AM05 gives rock-salt hafnium carbide in Fm-3m a V/N of 12.2 Å³/atom.
DFT-PBEsol predicts that Ge3SiO8 in R-3 has a heat of formation of -1.77 eV/atom.
vdW-DF-C09 predicts that CHfN2Ti2 in Immm (at 12 gigapascals) has an average DOS within approximately ±0.2 eV of the Fermi level of 0.315 states/eV per atom.
DFT-r2SCAN predicts that GeO8Si3 in C2 has an electron band mass of 0.58 m_e.
MACE-MPA-0 (machine-learned potential) gives AlBSb2 in P-4m2 (+2.4% uniaxial strain parallel to [110]) a frequency of the lowest Γ-point optical mode (negative values denote imaginary frequencies) of 80.62 cm^-1.
DFT-PBE gives InO3Sc in R3c (+0.75% isotropic strain within the (10-10) plane) a hole eff. mass (directional harmonic avg.) of 1.755 m_e.
PET-OMat-S (machine-learned potential) gives Hg2S2SeTeZn2 in Pm (-1% isotropic strain within the (001) plane) a V/N of 26.4 Å³/atom.
PET-MAD-S 1.6 (machine-learned potential) gives Nb2WMo2 in C2/m (+1.2% uniaxial strain along [010]) a V/N of 16.7 Å³/atom.
DFT-PBEsol predicts that WC-type niobium nitride (+2.25% biaxial strain parallel to (0001), zero out-of-plane strain) has an average DOS within approximately ±0.2 eV of the Fermi level of 0.131 states/eV per atom, a strain-induced change in total energy of 25.80 meV/atom and an average of the two in-plane principal stresses (tension taken as positive) of 16.69 GPa.
PET-OMAD-S (machine-learned potential) predicts that As3GaIn4N8 in P3m1 has a compression modulus of 124 GPa.
DFT-r2SCAN predicts that As2MgO8Si in Amm2 (-2% uniaxial strain parallel to [010]) has a maximum first-shell Si–neighbour separation r_max of 1.883 Å and a ⟨ε_⊥⟩ of 0.492 %.
MACE-MPA-0 (machine-learned potential) predicts that PdPtSi in F-43m has a frequency of the lowest Γ-point optical mode (negative values denote imaginary frequencies) of 106.3 cm^-1.